Simulation summary

otherwise H-passivated (110) surface of Si, band of the Si-H stretch of SiH bonded to three Si (one mode per cell) at the reacting site after the step SiH2Cl2(g) → SiHCl2* + H* (at two bonded surface atoms (bare Ge and bare Ge)), 1.3 nm² surface cell by rev-vdW-DF2 (remark: not checked against measurements; the product may have lower forms) → infrared intensity per cell for polarization perpendicular to the surface 6.5 km/mol
Q³ α-cristobalite SiO2(101) surface (4.9 SiOH nm⁻²), band of the antisymmetric C-H stretch of CH3 bonded to C (the higher in wavenumber of 2 such; 2 modes per cell) at the reacting site after the step O-H* + Hf(MeCp)2Me(OMe) → O-Hf(MeCp)2(OMe)* + CH4, 1.6 nm² surface cell by DFT-PBEsol (remark: not checked against measurements; the product may have lower forms; rough, from few k-points) → total in-plane IR intensity per cell (both components added) 7.8 km/mol
β-Si3N4(0001) with surface densities of 6.0 nm⁻² for NH2 and 6.0 nm⁻² for NH, band of the rock of NH2 bonded to Si (3 modes per cell) at the reacting site after the step N-H* + Hf(MeCp)2Me(OMe) → N-Hf(MeCp)2(OMe)* + CH4, 1.5 nm² surface cell by rev-vdW-DF2 (remark: not checked against measurements; the product may have lower forms) → infrared intensity per cell for polarization perpendicular to the surface 2.2 km/mol
hydroxylated α-Al2O3(0001) with a bridging OH density of 15.3 nm⁻², band of the O-H stretch of hydrogen-bonded OH bonded to two Al (the lower in wavenumber of 2 such; one mode per cell) at the reacting site after the step O-H* + O-MoF5* → (O)2MoF4* + HF (earlier: MoF6 binds at O-H and loses F as HF), 1.4 nm² surface cell by DFT-PBEsol (remark: not checked against measurements; the product may have lower forms) → infrared intensity per cell for polarization perpendicular to the surface 58 km/mol
otherwise H-covered 4H-SiC(11-20), band of the Si-H stretch of SiH3 bonded to C (the higher in wavenumber of 2 such; one mode per cell) at the reacting site after the step SiH4(g) → SiH3* + H* (at two bonded surface atoms (bare Si and bare C)), 1.1 nm² cell by DFT-PBEsol (remark: not checked against measurements; the product may have lower forms; rough, from few k-points) → total in-plane IR intensity per cell (both components added) 130 km/mol
AlN(10-10), with one NH2 on each top Al and one H on each top N, band of the rock of CH2 bonded to C and N (mixed with the rock of CH3 bonded to C; rock of CH3 bonded to N; the higher in wavenumber of 2 such; one mode per cell) at the reacting site after the step N-H* + Hf(NEtMe)4 → N-Hf(NEtMe)3* + HNEtMe, 0.9 nm² cell by DFT-PBEsol (remark: not checked against measurements; the product may have lower forms; rough, from few k-points) → total in-plane IR intensity per cell (both components added) 12 km/mol
bare m-HfO2(-111), band of the antisymmetric deformation of CH3 bonded to N (the lower in wavenumber of 2 such; 2 modes per cell) at the reacting site after the step SiMe3(NMe2) → SiMe3* + NMe2*, 1.3 nm² surface cell by rev-vdW-DF2 (remark: not checked against measurements; the product may have lower forms) → infrared intensity per cell for polarization perpendicular to the surface 5.6 km/mol
Ge(100)-(2×1), with one OH and one H on each dimer, and every OH on the same side of the row, band of the rock of CH3 bonded to N (the 2nd highest in wavenumber of 3 such; 3 modes per cell) at the reacting site after the step O-H* + Hf(NMe2)4 → O-Hf(NMe2)3* + HNMe2, 1.3 nm² cell by DFT-PBEsol (remark: not checked against measurements; the product may have lower forms) → infrared intensity per cell for polarization perpendicular to the surface 1.9 km/mol
clean AlAs(110), band of the rock of CH3 bonded to C (mixed with the C-C stretch of CH3 bonded to C; the 3rd highest in wavenumber of 3 such; 3 modes per cell) at the reacting site after the step AsH2C(CH3)3(g) → AsHC(CH3)3* + H* (at two bonded surface atoms (bare Al and bare As)), 1.4 nm² cell by DFT-PBEsol (remark: not checked against measurements; the product may have lower forms) → infrared intensity per cell for polarization perpendicular to the surface 0.2 km/mol
Mo(110), with half a layer of O in threefold hollows (2×1), band of the symmetric Mo-O stretch of O bonded to three Mo (mixed with the motion of the slab's own bonds; 8 modes per cell), 1.1 nm² surface cell by r2SCAN+rVV10 (remark: not checked against measurements) → infrared intensity per cell for polarization perpendicular to the surface 41 km/mol